## intermediate species in the vapor-phase ligand exchange of MoO₂I₂ with BCl₃ producing MoO₂ClI and BCl₂I, singlet, with both the old and the new bonds
ωB97X-D3(BJ) results
Mo–I separation for the bond that undergoes scission in the reaction: 2.71 Å
Mayer bond order (MBO) of the Mo–I bond cleaved during the reaction: 0.82
B–Cl separation for the bond that undergoes scission in the reaction: 1.89 Å
Mayer bond order (MBO) of the B–Cl bond cleaved during the reaction: 0.89
r_Mo–Cl (bond formed during the reaction): 2.62 Å
Mo–Cl Mayer BO (bond made in the reaction): 0.48

## 4H-SiC, Sc on the Si site next to As on the Si site, 4H polytype, charge +1, spin 1/2, on the hexagonal site of Si and the quasi-cubic site of Si, about Cs symmetry, nucleus: C with 4 Si at 1.90 to 1.94 Å and 1 Sc at 2.89 Å, 3.18 Å from the atom with the most spin
r2SCAN on HSE06 geometries results
remark: in a test radical the isotropic part was over 25% off the all-electron value
carbon-13 contact hyperfine coupling: 5.86 MHz
axial component b of the carbon-13 hyperfine tensor (A∥ = a + 2b): 3.46 MHz

## a-GaZnO (Ga:Zn = 2:1), O atom (bonded to 3 Ga; 3.99 Å from the defect) at an O vacancy (charge 0; the missing O was bonded to 3 Ga; nearest metals Ga at 1.3 Å, Ga at 1.8 Å, Ga at 2.9 Å, Zn at 3.4 Å and Ga at 3.5 Å)
HSE06 on r2SCAN geometries results
remark: such values missed their lab check; a learned potential made the glass; includes a lasting rearrangement of the glass
¹⁷O quadrupolar coupling constant C_Q: 6.13 MHz

## interstitial H near the interfaces of ZrO₂ on an interfacial SiO₂ layer on Si(001), 0.7 Å into the amorphous SiO2 from interface 1, the upper (001) face of Si against SiO2, bonded to 2 Si at charge +1, bonded to 1 Zr at charge -1
HSE06 hybrid DFT results
remark: one site in one model; one charge is only metastable; its rebonding leaves an atom further out short of a bond; its depth differs with its charge; this method missed its lab check
(0/-1) charge transition level above the Si VBM: -0.52 eV
distance of the (0/-1) trap level below EC of Si: 1.64 eV
0/-1 trap level above the valence band edge of amorphous SiO₂: 3.39 eV
(0/-1) charge transition level below the CBM of amorphous SiO₂: 4.08 eV
0/-1 trap level above the valence band edge of amorphous ZrO₂: 2.57 eV
(0/-1) charge transition level below the CBM of amorphous ZrO₂: 2.49 eV

## a-Si₃N₄ with F and NH after structural rearrangement, one impact of a neutral 25 eV Br atom, incident along the normal, aimed at a point 0.1 Å from the highest Si atom, on a line that passes 0.69 Å from F 0.6 Å above the top and 0.10 Å from Si 0.8 Å below the top, slab at 0 K, depths below the host's highest atom, negative above it
r2SCAN molecular dynamics results
remark: one trajectory, not a mean; a learned potential made the glass
kinetic energy of the substrate at t = 1.2 fs: 0.00 eV
kinetic energy of the substrate at t = 9.3 fs: 0.00 eV
kinetic energy of the substrate at t = 17.4 fs: 0.01 eV
kinetic energy of the substrate at t = 25.5 fs: 0.83 eV
kinetic energy of the substrate at t = 29.2 fs: 2.93 eV
kinetic energy of the substrate at t = 35.3 fs: 8.24 eV

## dried amorphous SiO2, with strained, exposed Si and 1.4 free OH per nm², reaction O-H* + InMe3 → O-InMe2* + CH4 (first ligand exchange), 1.45 nm² cell
HSE06-D3(BJ)//r2SCAN+rVV10 results
remark: r2SCAN+rVV10 missed its lab check on barriers; may bind too strongly, as part of the slab is held; one patch of a glass that a learned potential made
E_act (adsorbed reactants → TS): 0.54 eV
overall kinetic barrier (largest E_later − E_earlier over all pairs of states, counting desorption): 0.54 eV

## SnSSe/ZrSe₂ stack with the upper layer slid 5/12 of the long diagonal away from AbC CaB stacking, SnSSe uppermost in S-Sn-Se order from the bottom, sites lettered from the bottom, anions in capitals, strained to a common lattice, AbC AbC is at 1/3
r2SCAN+rVV10 results
remark: not checked against measurements
energy difference ΔE from the AbC AbC configuration: 12.69 meV per unit cell
interlayer separation measured between the facing planes of atoms: 3.089 Å
electrostatic potential difference (vacuum above minus vacuum below): 259.7 mV

## a-InGaZnO (In:Ga:Zn = 1:4:1), In atom (with a share of the trapped electrons; neighbours O at 2.15, 2.16, 2.19, 2.39 and 2.43 Å; nearest metal In at 2.84 Å; 3.07 Å from the defect) at interstitial H (charge -1; as a hydroxyl; nearest metals Zn at 2.7 Å, In at 2.7 Å, In at 3.1 Å, Zn at 3.2 Å and Ga at 3.3 Å)
LAK ΔSCF on r2SCAN geometries results
remark: not checked against measurements; a learned potential made the glass; metals trap two of the electrons, and in HSE06 such forms are almost never as stable as charge +1; without the cell's charged background, about 0.2 eV higher per unit of positive charge
ΔEB(In 3d) with respect to the pristine-film In average: -0.22 eV

## Si₂CN₄ in Aea2, Cu interstitial
HSE06 hybrid DFT results
remark: a lower state may be missing; the carriers may be the host's own; a charge may not be stable; a further charge may be stable; this method missed its lab check
minimum stable charge q_min: -3 e

## (2×1)-reconstructed Si(100) surface with one Si–OH and one Si–H per dimer, all Si–OH on the same side of the row, C atom (in C10H10Ni; bonded to H, 2 C and Ni; one of 8 alike) of reacted NiCp2 (inserted into a surface Si-Si bond), coverage 0.85 per nm²
PBEsol ΔSCF on r2SCAN+rVV10 geometries results
remark: its lab check passed, but had no case like this; the surface is metastable, as it has a lower form; other products may be lower
C 1s binding energy (referenced to the vacuum level of the adsorbate-free surface, calibrated to one measured line): 289.18 eV

## cassiterite (SnO₂), P on the O site, charge +3, P relaxed off the site, like an interstitial beside a vacancy
HSE06 hybrid DFT results
minimum principal value of the onsite force-constant tensor Φii of the phosphorus atom: 21.7 eV/Å²
P self-force constant in the principal direction of intermediate stiffness: 26.0 eV/Å²
maximum principal value of the onsite force-constant tensor Φii of the phosphorus atom: 32.6 eV/Å²

## amorphous InGaZnO4 with 6.9 OH per nm², band of the bend of OH bonded to Ga (mixed with the bend of OH bonded to two Zn; one mode per cell) at the reacting site after the step O-H* + O-ZnEt* → (O)2Zn* + C2H6 (earlier: ZnEt2 binds at O-H and loses Et as C2H6), 1.2 nm² cell
rev-vdW-DF2 results
remark: not checked against measurements; one small patch, and a learned potential made the glass; the product may have lower forms
absolute IR intensity A per cell (E-field perpendicular to the surface): 5.7 km/mol